| Compound | Space group | System | Method | Result | lab value |
|---|---|---|---|---|---|
| In2O3 (indium oxide) | Cmc21 | (001) biaxial strain, ε = +3% | evGW0@r2SCAN | calculated band gap 2.7 eV | unstrained In2O3 (bixbyite, Ia-3): band gap = 2.9 eV |
| Ti5W4Al | P4/mmm | - | DFT-PBEsol | elastic constant C33 235.4 GPa; elastic constant C44 46.57 GPa; Poisson's ratio (Hill average) 0.369; longitudinal speed of sound in a polycrystal 4.807 km/s; transverse speed of sound in a polycrystal 2.192 km/s; elastic Debye temperature 294.3 K | - |
| Cs2H2Te | C2/c | - | DFT-HSE06 | calculated band gap 3.5 eV | - |
| Cu2GeHf2Sb2Si | P-4m2 | - | DFT-PBEsol | density of states within about 0.2 eV of the Fermi level 0.214 states/eV per atom; shear modulus (Hill average) 51.41 GPa; Young's modulus (Hill average) 134.3 GPa; elastic constant C11 192.6 GPa; elastic constant C12 92.60 GPa; elastic constant C13 91.84 GPa | - |